Computed values

vacancy-ordered double perovskite TiK₂Cl₆, (111) face, 5.6 Å film by PBEsol -> electron affinity 4.59 eV
BiBaLi (space group P4/nmm, No. 129), (100) face, 14.9 Å film by HSE06 -> electron affinity 1.86 eV
Cd₂Rb₂OSe₂ (space group C2/m, No. 12), (010) face, 6.4 Å film by r2SCAN+D4 -> electron affinity 2.72 eV
MgCd2Se2Te (space group P3m1), (11-20) surface, 4.4 Å film by WC -> electron affinity 3.34 eV
WSrO₄, (010) slab, about 12 Å thick (on the ordered crystal's own axes), with S for the outermost O by PBEsol -> electron affinity 4.42 eV
Al₂In₃N₂P₃ (space group Imm2, No. 44), (010) face, 3.8 Å film by PBEsol -> electron affinity 4.21 eV
RbLiZnO2 (space group I-4m2), (100) surface, 5.2 Å film by HSE06 -> electron affinity 2.07 eV
ordered Sn₀.₂₅Si₀.₂₅Ge₀.₅ (space group Imm2, No. 44), (110) face, 11.8 Å film, hydrogen-capped by LAK -> electron affinity 3.25 eV